[r2SCAN+rVV10] pristine monoclinic HfO2(-111), O atom (bonded to Mo) of intact adsorbed MoOCl4, 0.76 nm⁻² coverage: r(O-Mo) = 1.66 Å, z − z(top heavy atom of the adsorbate-free surface) = 2.0 Å